1. gas-phase reaction Hf(OMe)4(thf) → Hf(OMe)4 + THF, thf: tetrahydrofuran: r2SCAN-D4//PBE0-D3(BJ) (remark: not checked against measurements) bond dissociation enthalpy at 298 K 52.7 kJ/mol
2. the gas-phase dissociative electron attachment e⁻ + CH2Ph → C7H6⁻ (SMILES [CH]c1ccccc1) + H, parent molecule: benzyl radical: PBE0-D3(BJ)//ωB97X-D3(BJ) (remark: not checked against measurements) thermochemical threshold energy at 0 K 3.58 eV
3. H-terminated Si(100)-(2×1), one H per dimer atom, etch step (*Si)2(*SiH)SiH + HF(g) → (*Si)2SiHF + *SiH2 (HF breaking the Si-Si dimer bond), 1.18 nm² supercell: ωB97M-V//r2SCAN+rVV10 with a CCSD(T) cluster correction (remark: r2SCAN+rVV10 missed its lab check on barriers) activation barrier (from the adsorbed state) 1.83 eV, transition-state energy (relative to the separated reactants) 1.64 eV, reverse barrier 2.86 eV, overall barrier (largest rise from any state to a later one) 1.83 eV
4. SiBr4 adsorbed on bare TiSi2(001), Strukturbericht type C54, molecular adsorption, coverage 0.64 nm⁻²: optB88-vdW (remark: not checked against measurements; partly dissociated, with a bond stretched by over 18%; the thin slab distorts; the surface is metastable, as it has a lower form; at best metastable, as a reacted form is lower in r2SCAN+rVV10) adsorption energy (negative if bound) -3.21 eV